First-principles data

Within B3LYP-D4/C-PCM with no outer waters, [Zn(CH4N2S)(H2O)5]2+ (solvent: water) (octahedral, singlet, ligand bound by 1 S; ligand, in any protonation state: thiourea) is found to have a Zn–S(ligand) distance of 2.429 Å, a shortest Zn–O(water) distance of 2.150 Å and a longest Zn–OH2 bond length of 2.176 Å.